gaseous SnMe2(NH2)2, name: diamidodimethyltin; binary-encounter-Bethe (BEB) theory on G0W0 levels//ωB97X-D3(BJ) (remark: this method missed its lab check); maximum total electron ionization cross section σ_max: 16.4 Å²
4H-SiC (No. 186), complex of Al at the Si position and B at the Si position, 4H polytype, charge -1, spin 1/2, on the hexagonal site of Si and the quasi-cubic site of Si, about Cs symmetry, nucleus: C with 3 Si at 1.86 Å, with the most spin; HSE06; isotropic HFCC for ¹³C: 88.5 MHz; anisotropic ¹³C HFC A_aniso (A∥ = A_iso + 2A_aniso): 55.3 MHz; ∫(ρ↑ − ρ↓) dV over the atom's Voronoi cell: 0.622 electrons; site-projected net spin of s character (PAW sphere): 0.023 electrons; Np↑ − Np↓ in the atom's PAW sphere: 0.314 electrons
amorphous InGaZnO_x (In/Ga/Zn molar ratio 2/3/1), Ga atom (bonded to 5 O; 3.65 Å from the defect) at interstitial H (charge +1; as a hydroxyl; nearest metals Ga at 2.5 Å, Zn at 2.6 Å, Zn at 2.8 Å, In at 2.9 Å and In at 2.9 Å); LAK on r2SCAN geometries (remark: such values missed their lab check; a learned potential made the glass); ⁷¹Ga quadrupole coupling C_Q (eQV_zz/h): -10.9 MHz
In2O3 (amorphous), O atom (neighbours In at 2.06 Å (which has 5 O), In at 2.07 Å (5 O), In at 2.07 Å (6 O); 2.51 Å from the defect) at an O vacancy (charge 0; the missing O was bonded to 4 In; nearest metals In at 1.9 Å, In at 2.0 Å, In at 2.4 Å, In at 2.5 Å and In at 3.6 Å), 1 eV smearing, energy calibration from the experimental ZnO peak position; r2SCAN with a full core hole (remark: not checked against measurements; a learned potential made the glass; it may ionize in a larger cell); O K-edge absorption cross section at the 1st of 4 peaks: 0.86 Mb; σ_peak (O K-edge, 2nd of 4 peaks): 0.76 Mb; absolute height of the 3rd of 4 oxygen K-edge absorption peaks: 0.72 Mb; O K-edge absorption cross section at the 4th of 4 peaks: 0.34 Mb
reaction CH3OH* → CH3* + OH* on Mo(321) precovered with 1.2 PhEt per nm², 1.67 nm² cell, PhEt: ethylbenzene; rev-vdW-DF2 (remark: this method missed its lab check on clean surfaces' barriers; the clean surface's cell may differ in width); ΔΔE_TS (covered − clean, each vs. gas phase): 0.11 eV
AlAs, complex of Be at the Al position and O at the As position, defect charge of 0; r2SCAN (remark: such values missed their lab check, which had only other elements; one k-point can split like atoms by about 0.3 eV); Al 2p ΔBE (initial state, defective minus perfect crystal, 3-atom average at 2.8 Å from the defect center): 0.79 eV; Al 2p ΔBE (initial state, defective minus perfect crystal, 3-atom average at 5.1 Å from the defect center): -0.07 eV
aqueous In(OH)F(H2O)-OIn(OH)2(H2O) + HF2⁻ reaction (In–O cleavage, In2O3 cluster model), 1 M etchant, 3 more waters treated explicitly, bond from the metal to the incoming group forms first; ωB97M-V/C-PCM//B3LYP-D4 (remark: this method missed its lab check; the change with temperature is unreliable; the metal has fewer neighbors than in many solids, so may react far more easily than its film; the metal may hold too few waters; ωB97M-V's barriers on metals are below measured ones; forms with a further bridge, which can be much lower, were left out); base-10 logarithm of the per-bond Eyring rate in s⁻¹ at 80 °C and an etchant concentration of 1 mol L⁻¹: 5.8
HfSiO4 (I41/amd), La on Hf's site next to La on Hf's site, charge -1, spin 1/2, about C2h symmetry, nucleus: Hf with 8 O at 2.07 to 2.33 Å, 4.51 Å from the atom with the most spin, mean of 2 alike; HSE06 (remark: the isotropic part lacks core polarization); smallest-magnitude principal value of the ¹⁷⁷Hf hyperfine tensor: -2.22 MHz; ¹⁷⁷Hf principal hyperfine coupling constant (middle by magnitude): 2.33 MHz; largest-magnitude principal value of the ¹⁷⁷Hf hyperfine tensor: -2.93 MHz
(-111)-oriented monoclinic ZrO2 after surface hydroxylation (4.5 × 10¹⁴ OH/cm² in bridging sites), surface O atom (bonded to Zr, and to Ga of the adsorbate; accepting an H bond from O; 0.3 Å above the adsorbate-free surface's top heavy atom) beside the adsorbed product of the step O-H* + GaMe3 → O-GaMe2* + CH4, θ = 0.75 nm⁻²; HSE06 ΔSCF on r2SCAN+rVV10 geometries (remark: its lab check passed, but had no case like this; the product may have lower forms); O 1s BE (vs. E_vac of the adsorbate-free surface, one-point calibration to experiment): 533.74 eV; O 1s binding energy shift relative to the substrate peak: -0.90 eV
H-covered Si(001)-2×1, strained by −3.0% in its plane, neutral S atom on Si's site, 2.22 nm² cell; RPBE//r2SCAN+rVV10 (remark: r2SCAN+rVV10 missed its lab check; a carrier lies partly on the slab's underside; includes a rearrangement of the surface; other bonds change too; the dopant has lost some of that site's bonds); segregation energy from the ninth atomic layer to the third atomic layer (between the dimer rows), negative if favorable: -0.23 eV
pristine (0001) facet of β-phase Si3N4, Si atom (bonded to H and 3 N, and to N of the surface) of intact adsorbed SiH(NMe2)3, θ = 0.67 nm⁻²; PBEsol ΔSCF on r2SCAN+rVV10 geometries (remark: its lab check passed, but had no case like this; the surface is metastable, as it has a lower form; at best metastable, as a reacted form is lower); Si 2p3/2 BE (vs. E_vac of the adsorbate-free surface, one-point calibration to experiment): 107.93 eV; Si 2p3/2 binding energy shift relative to the substrate peak: 1.21 eV
single interstitial W atom in a-Al3O3N, charge state 0, averaged over the lowest-energy site in each cell; r2SCAN (remark: this method missed its lab check; a learned potential made the glass); shortest W–X distance (X = any atom): 2.04 angstrom
atomic N overlayer on θ-CuAl2(101), Al/Cu-terminated, 1.41 nm² surface supercell; rev-vdW-DF2 (remark: not checked against measurements; the surface itself rearranges; may be far too high, as forms that rebuild the surface were set aside); mean reaction energy per adsorbate for forming the adlayer from N2(g), at 10.7 nm⁻²: -1.04 eV; mean reaction energy per adsorbate for forming the adlayer from N2(g), at 11.4 nm⁻²: -1.00 eV; mean reaction energy per adsorbate for forming the adlayer from N2(g), at 12.1 nm⁻²: -0.99 eV
pristine Ir(111), band of the symmetric Ru-C stretch of CH bonded to two C and Ru (one mode per cell) at the reacting site after the step Ru(EtCp)2 → C14H17Ru* + H* (Ru(EtCp)2 dissociates at a C-H bond of an ethyl's CH3), 1.0 nm² supercell; rev-vdW-DF2 (remark: not checked against measurements; the product may have lower forms); out-of-plane IR intensity per cell: 9.8 km/mol
perovskite CaTiO3 with 1 W for Ti and 1 Ca vacancy in 8 formula units, lowest arrangement found, stress-free, space group P1, pseudocubic axes a ≤ b ≤ c, single domain at 0 K and fixed strain; PBEsol (remark: the same calculation in r2SCAN+rVV10 missed its lab check; the perovskite cell's tilts and polarity may come from its cation order; the cell is polar, so this may be a frozen ferroelectric's response; r2SCAN+rVV10 overestimates undoped CaTiO3's permittivity); smallest principal static dielectric constant εs,min: 99.9; second-largest eigenvalue of the total (electronic + ionic) dielectric tensor: 142; highest principal value of the static permittivity tensor: 164
Pd_3 on F-terminated TiN(111), F filling every site of the next N layer, putative global minimum, unreacted with the surface; RPBE (remark: the same calculation in r2SCAN+rVV10 missed its lab check; rests on an intact structure that is metastable against reacting with the surface; an idealized termination); average binding energy per atom of the supported cluster, free-atom reference (positive = bound): 1.06 eV
a free-standing (110) film of 6 cation layers cut from rutile (P42/mnm) SnO2, 2×1 cell, bare, doped with 1 Ge for Sn per 43 Å² cell, dopants in the middle layers; r2SCAN+rVV10 (remark: not checked against measurements); solution energy (taking up rutile GeO2 and giving off rutile SnO2): 0.563 eV per Ge; absolute change on doping in the vacuum-level difference between the two faces: 0.08 eV
one H atom on free-standing monolayer 1H-WS2 with one S vacancy in the upper face; HSE06-D3(BJ) on r2SCAN+rVV10 geometries (remark: r2SCAN+rVV10 missed the one such barrier measured; partly strain, at r2SCAN+rVV10's lattice constant); transmission transition-state energy referenced to the adsorbed atom on the undefected layer: 0.22 eV
gas-phase insertion reaction of SiCl2 with IrH(CO)4 giving Ir(SiHCl2)(CO)4; ωB97X-D3(BJ); Hirshfeld charge at the Ir center of the product: -0.03 e; Hirshfeld charge at the Si center of the product: 0.21 e
slab of Si(100)-(2×1) with each dimer atom capped by one H and 1.7 caps per nm² subsequently exchanged for Cl, recoil ejection of SiCl from the surface, single trajectory, recoil energy 10.16 eV, whole SiCl group kicked along the outward surface normal, 3 Si–Si bonds to the surface, group's Si atom 1.95 Å below the topmost atom, 1.18 nm² cell, 0 K; r2SCAN molecular dynamics; vertical displacement of SiCl at 9.44 fs: 0.52 angstrom; vertical displacement of SiCl at 19.55 fs: 1.02 angstrom; vertical displacement of SiCl at 32.52 fs: 1.55 angstrom; vertical displacement of SiCl at 47.51 fs: 2.05 angstrom; vertical displacement of SiCl at 65.11 fs: 2.54 angstrom; vertical displacement of SiCl at 87.11 fs: 3.03 angstrom
interstitial H near the interface of amorphous La2O3 on amorphous SiO2, 1.6 Å into the amorphous La2O3 from interface 2, bonded to 1 La + 1 O at charge +1, bonded to 4 La at charge -1, Fermi level at the VBM of amorphous La2O3, against H2 molecules; HSE06 (remark: one site in one model; not checked against measurements); defect formation energy in charge state +1: -3.39 eV
tetragonal WB, single-crystalline, (101) top surface, I ∥ [010], specularity parameter p = 0 at all surfaces; r2SCAN + a Boltzmann size-effect model (remark: not checked against measurements; its bulk resistivity comes from a calculation that missed its lab check); resistivity of a 5 nm wide square wire at 295 K: 31.6 μΩ cm; resistivity of a 10 nm wide square wire at 295 K: 22.3 μΩ cm; resistivity of a 20 nm wide square wire at 295 K: 17.6 μΩ cm
RhSi (Pnma), Ir migration by the vacancy mechanism, starting from Ir on Si's site and a vacancy of Si, whose lowest pair has Ir moved to Rh's site, axes b < a < c; optB86b-vdW on r2SCAN geometries (remark: not checked against measurements; may not be converged with the cell's size; the host rearranges differently round the pair and the lone vacancy); vacancy–solute binding energy, positive for attraction: 0.60 eV
theta-TaN, complex of Mo at the Ta position and a Ta vacancy, in the energetically most favorable arrangement on its migration route; r2SCAN (remark: not checked against measurements); on-site magnetic moment of the solute: 0.0 Bohr magnetons; defect-induced magnetic moment change ΔM: 0.6 Bohr magnetons